Calculated properties

Within HSE06, a neutral Sb-on-In antisite (next to 4 Sb) in In3Al3PSb5 (space group P3m1) (36-atom cell, from the pure elements) (remark: doubtful: it includes the strain energy of another functional's geometry) is found to have a formation enthalpy of 1.68 eV.
A neutral native copper interstitial (Cu(i)) in Cu6BiO8 (space group Fm-3m) (30-atom cell, from the pure elements) was studied in r2SCAN+D3(BJ), where its formation enthalpy equals 1.92 eV.